DFT results

C₉H₉NO₃S (P1̄, No. 2); r2SCAN+rVV10; G-modulus 6.0 GPa; elastic modulus 15.7 GPa; Poisson's coefficient ν 0.31; mass per unit volume 1.62 g/cm³; incompressibility K 12.3 GPa; A^U 2.8
AgIn₃Y₂ (P3m1, No. 156); r²SCAN; G-modulus 42.3 GPa; elastic modulus 105 GPa; Poisson's coefficient ν 0.24; mass per unit volume 7.03 g/cm³; incompressibility K 66.0 GPa; A^U 0.20
CuNbSe₂ (P6₃mc, No. 186); r²SCAN; G-modulus 48.7 GPa; elastic modulus 127 GPa; Poisson's coefficient ν 0.30; mass per unit volume 6.92 g/cm³; incompressibility K 103 GPa; A^U 0.15
BaLa₂N₄Nb (Cmcm, No. 63); r²SCAN; G-modulus 41.0 GPa; elastic modulus 109 GPa; Poisson's coefficient ν 0.32; mass per unit volume 6.24 g/cm³; incompressibility K 103 GPa; A^U 0.57
HfZrAu (I4mm); r²SCAN; G-modulus 55.5 GPa; elastic modulus 146 GPa; Poisson's coefficient ν 0.32; mass per unit volume 12.5 g/cm³; incompressibility K 133 GPa; A^U 0.51
MoO₆Sr₂Zn (P2₁/c, No. 14); r²SCAN; G-modulus 60.3 GPa; elastic modulus 159 GPa; Poisson's coefficient ν 0.32; mass per unit volume 5.78 g/cm³; incompressibility K 149 GPa; A^U 0.43
AlCuPdZr (F4̄3m, No. 216); r²SCAN; G-modulus 39.3 GPa; elastic modulus 109 GPa; Poisson's coefficient ν 0.38; mass per unit volume 7.57 g/cm³; incompressibility K 152 GPa; A^U 0.84
Cs2GeBr2Cl4 (I4/mmm); r2SCAN+rVV10; G-modulus 8.4 GPa; elastic modulus 21.3 GPa; Poisson's coefficient ν 0.27; mass per unit volume 3.88 g/cm³; incompressibility K 15.5 GPa; A^U 0.68